compound, space group, theory, formation enthalpy [eV/atom]
Sb₃GaN₄, P3m1, DFT (PBEsol), 0.40